{"compound": "monoclinic CdBa₅", "space_group": "C2/m", "method": "hybrid DFT (HSE06)", "elastic-constant Debye temperature TD [K]": 115.0}
{"compound": "monoclinic CuNi₂Se₆", "space_group": "C2/m", "method": "DFT (PBEsol)", "elastic-constant Debye temperature TD [K]": 237.6}
{"compound": "tetragonal ZrYN₂", "space_group": "P4/mmm", "method": "DFT (PBEsol)", "elastic-constant Debye temperature TD [K]": 677.5}
{"compound": "tetragonal Al₄GeSb₂Se", "space_group": "I4̄2m", "method": "DFT (PBEsol)", "elastic-constant Debye temperature TD [K]": 304.0}
{"compound": "monoclinic Au₂MgSiS₂Se₂", "space_group": "C2", "method": "DFT (r2SCAN)", "elastic-constant Debye temperature TD [K]": 164.1}
{"compound": "rhombohedral ordered In₀.₂₅Ga₀.₇₅P₀.₅As₀.₅", "space_group": "R3m", "system": "at p = 8 GPa", "method": "DFT (PBEsol)", "elastic-constant Debye temperature TD [K]": 338.1}
{"compound": "tetragonal Ga₃N₂As", "space_group": "I4̄m2", "method": "DFT (r2SCAN)", "elastic-constant Debye temperature TD [K]": 465.6}
{"compound": "orthorhombic Mg₃BeSe₂Te₂", "space_group": "Pmm2", "method": "DFT (r2SCAN)", "elastic-constant Debye temperature TD [K]": 248.6}
{"compound": "orthorhombic CuPbSrO₂F₂", "space_group": "Cmcm", "method": "DFT (r2SCAN)", "elastic-constant Debye temperature TD [K]": 335.2}
{"compound": "orthorhombic NiPt₂Ta", "space_group": "Pmmn", "method": "DFT (PBEsol)", "elastic-constant Debye temperature TD [K]": 330.0}
{"compound": "tetragonal ordered Mg₀.₄Cd₀.₂Zn₀.₄Se", "space_group": "I4̄m2", "method": "DFT (PBEsol)", "elastic-constant Debye temperature TD [K]": 234.0}
{"compound": "orthorhombic Ag₃RuLa₄", "space_group": "Pmm2", "method": "DFT (PBEsol)", "elastic-constant Debye temperature TD [K]": 156.2}
{"compound": "orthorhombic Ga₂AlZnBa", "space_group": "Imm2", "method": "hybrid DFT (HSE06)", "elastic-constant Debye temperature TD [K]": 302.3}
{"compound": "Hf2Mn", "space_group": "I4/mmm", "system": "on the lattice of Ta2Mn", "method": "DFT (r2SCAN)", "elastic-constant Debye temperature TD [K]": 296.1}
{"compound": "orthorhombic ordered Mg₀.₅Zn₀.₅LaGe", "space_group": "Immm", "system": "keeping the MgZnLa₂Sn₂ lattice", "method": "DFT (r2SCAN)", "elastic-constant Debye temperature TD [K]": 258.6}
{"compound": "orthorhombic Zn₃AuSr₄", "space_group": "Pmm2", "method": "DFT (PBEsol)", "elastic-constant Debye temperature TD [K]": 166.6}
{"compound": "orthorhombic Ti₃SiB", "space_group": "Cmcm", "method": "DFT (PBEsol)", "elastic-constant Debye temperature TD [K]": 464.9}
{"compound": "AuAlS2", "space_group": "P42/m", "method": "DFT (PBEsol)", "remark": "doubtful: it relaxed to a cell whose proportions differ from the given one's by over 8%", "elastic-constant Debye temperature TD [K]": 145.3}
{"compound": "orthorhombic Ni₃Y₂", "space_group": "Cmce", "method": "DFT (PBEsol)", "elastic-constant Debye temperature TD [K]": 270.3}
{"compound": "Fe3Zn", "space_group": "Immm", "method": "MACE-MPA-0 (machine-learned potential)", "elastic-constant Debye temperature TD [K]": 391.2}
{"compound": "tetragonal TiCrV₂", "space_group": "P4/mmm", "method": "DFT (r2SCAN)", "elastic-constant Debye temperature TD [K]": 331.0}
{"compound": "trigonal HfLaPO₆", "space_group": "P312", "system": "keeping the LaHfSbO₆ lattice", "method": "DFT (r2SCAN)", "elastic-constant Debye temperature TD [K]": 377.3}
{"compound": "tetragonal AlCd₂LiSe₄", "space_group": "I4̄", "method": "hybrid DFT (HSE06)", "elastic-constant Debye temperature TD [K]": 225.4}
{"compound": "monoclinic NiAg₇", "space_group": "C2/m", "method": "DFT (PBEsol)", "elastic-constant Debye temperature TD [K]": 245.2}